Simulation summary

r²SCAN+rVV10//rev-vdW-DF2 predicts that SiCl adspecies on the Si termination of NiSi2(111) (remark: the same calculation in rev-vdW-DF2 missed its lab check) has a formation energy relative to SiH4(g), HCl(g) and H2(g) of -0.80 eV.
optB88-vdW//rev-vdW-DF2 gives RhF on Rh(111) with 9.9 preadsorbed AlF per nm² (periodic surface cell of 1.01 square nanometres) (remark: the same calculation in rev-vdW-DF2 missed its lab check on clean surfaces; the layer rearranges into a higher form than its reference, and a lower one may exist; an adsorbed state may be short-lived) an energy of formation from Rh(s), HF(g) and H2(g) of 0.22 eV and an adsorption energy relative to that on the clean surface (positive = destabilized) of -0.70 eV.
HISS predicts that low-density amorphous InGaZnO4 (5.24 g/cm³) with one O atom replaced by N (O site, pre-defect bonds 1.82/1.89 Å to Ga and 2.03 Å to Zn, EF = EC, vs. ½N2 and ½O2) (remark: a learned potential made the glass; not checked against measurements, and a related check on crystals missed; a single hole may be bound too weakly; one site in one model) has a defect formation energy E^f[X^q] for q = 0 of 4.79 eV.
RPBE//rev-vdW-DF2 predicts that adsorbed cyclo[C(C(C)(CH3))CCC(CH2)CHCH] on the Ru(0001) surface (remark: the same calculation in rev-vdW-DF2 missed its lab check) has a formation energy relative to CH4(g) and H2(g) of 12.30 eV.
HSE predicts that interstitial Cl in amorphous In-Ga-Zn oxide (In:Ga:Zn = 1:4:1) (at a site where it rests at charge -1 as a chloride ion, with Cl bonded to Ga at 2.40 Å, In at 2.63 Å, In at 2.91 Å, Fermi level at the conduction band minimum, against ½Cl2) (remark: a learned potential made the glass; not checked against measurements; one site in one model) has a defect formation energy E^f[X^q] for q = -1 of -0.84 eV.
RPBE//rev-vdW-DF2 predicts that N(CH3)2/Mo(111) (remark: the same calculation in rev-vdW-DF2 missed its lab check) has a formation energy relative to CH4(g), NH3(g) and H2(g) of 1.78 eV.
r²SCAN+rVV10//rev-vdW-DF2 predicts that Al/Ni-terminated NiAl(110) with adsorbed CCN (remark: the same calculation in rev-vdW-DF2 missed its lab check) has a formation energy relative to CH4(g), NH3(g) and H2(g) of 4.93 eV.
rev-vdW-DF2 predicts that CH2CHCH adspecies on the Si termination of Mo5Si3(110) (remark: this method missed its lab check) has a formation energy relative to CH4(g) and H2(g) of 2.53 eV.
r²SCAN+rVV10//rev-vdW-DF2 predicts that Al(N(CH3)3) adsorbed on Cu(111) (remark: the same calculation in rev-vdW-DF2 missed its lab check) has a formation energy referenced to solid Al and gas-phase CH4, NH3 and H2 of 1.80 eV.
HSE gives N occupying the oxygen site in amorphous 10:1:1 In-Ga-Zn oxide (O site with original O–In bond lengths of 2.09, 2.15, 2.26 and 2.42 Å, EF at the CBM, referenced to ½N2 and ½O2) (remark: a learned potential made the glass; not checked against measurements, and a related check on crystals missed; a single hole may be bound too weakly; one site in one model) a defect formation energy E^f[X^q] for q = 0 of 4.65 eV.
optB88-vdW//rev-vdW-DF2 gives Ru(cyclo[CCHCHCHCHCH]) adsorbed on Al-terminated RuAl(100) (remark: the same calculation in rev-vdW-DF2 missed its lab check) an energy of formation from Ru(s), CH4(g) and H2(g) of 6.68 eV.
rev-vdW-DF2 gives CCCC adsorbed on Si-terminated tetragonal WSi2(112) (remark: this method missed its lab check) a formation energy relative to CH4(g) and H2(g) of 7.11 eV.
optB88-vdW//rev-vdW-DF2 predicts that Al/Rh-terminated RhAl(110) with adsorbed Al(C2H5)Cl (remark: the same calculation in rev-vdW-DF2 missed its lab check) has a formation energy referenced to solid Al and gas-phase CH4, HCl and H2 of -1.66 eV.
HISS predicts that Zn on Hf's site near the interface of amorphous HfO2 on amorphous In3GaZn2O8 (5.8 Å into the amorphous HfO2 from interface 2, at a site bonded to 6 O, Fermi level at the VBM of amorphous In3GaZn2O8, against hcp Zn and hcp Hf) (remark: one site in one model; a hybrid's energy for a metal is a doubtful reference; not checked against measurements) has an E^f (q = 0) of 9.83 eV, an E^f (q = -1) of 11.67 eV and an E^f (q = -2) of 13.35 eV.
HSE predicts that N occupying the oxygen site in amorphous 2:1:1 In-Ga-Zn oxide (EF at CBM, vs. ½N2 and ½O2, original O-site coordination: 1 Ga (1.87 Å) + 2 In (2.10, 2.25 Å)) (remark: a learned potential made the glass; not checked against measurements, and a related check on crystals missed; one site in one model) has a defect formation energy E^f[X^q] for q = +1 of 4.97 eV and a defect formation energy E^f[X^q] for q = -1 of 3.81 eV.
RPBE//rev-vdW-DF2 predicts that Al(acac)Cl adsorbed on Al-terminated θ-CuAl2(001) (acac: acetylacetonate) (remark: the same calculation in rev-vdW-DF2 missed its lab check; the surface itself rearranges) has an energy of formation from Al(s), CH4(g), H2O(g), HCl(g) and H2(g) of 3.07 eV.